Simulation summary

## the aqueous cleavage of the Si-F bond of Si(OSiH3)2(OH)-F (a cluster model of fluorinated SiO2) by acid hydrolysis with H3O⁺, 3 further explicit waters, etchant at 1 mol/L, associative path
PBE0-D3(BJ)/SMD//B3LYP-D4 results
remark: this method missed its lab check; the change with temperature is unreliable; probably too high, as the hydronium must stay beside the bond
log10 k (Eyring, per bond, k in s⁻¹, 80 °C, 1 M etchant): -2.7
log10 k (Eyring, per bond, k in s⁻¹, 160 °C, 1 M etchant): -1.5

## amorphous multicomponent oxide with In, Ga and Zn cations in a mole ratio of 1:2:1, Ga atom (bonded to 4 O at 1.82 to 1.94 Å), undefected host, quenched structure no. 4
r2SCAN with semicore states results
remark: such values missed their lab check; a learned potential made the glass
C_Q(⁷¹Ga): 18.9 MHz

## bare β-Ga2O3(010), reaction Ga(OCH3)* + CH3OH(g) → Ga(OCH3)2* + H* (on O) at a top Ga atom (originally bonded to 3 O), 1.37 nm² cell
r2SCAN+rVV10 results
remark: not checked against measurements; the surface is metastable, as it has a lower form
energy change on ligand uptake: -2.78 eV

## the reaction SiI2OCH(CH3)2* → CH3CH(CH3)O* + SiI2* on Si-terminated C54-TiSi2(111)
harmonic transition-state theory on optB88-vdW//rev-vdW-DF2 results
remark: the same calculation in rev-vdW-DF2 missed its lab check on barriers
log10 of the rate constant of the forward reaction in s⁻¹ at 200 °C: 7.2
log10 of the rate constant of the forward reaction in s⁻¹ at 300 °C: 8.3
log10 of the rate constant of the forward reaction in s⁻¹ at 400 °C: 9.0
log10 of the reverse rate coefficient in s⁻¹ per surface site at 300 °C, for unit coverages of the reacting species: 10.7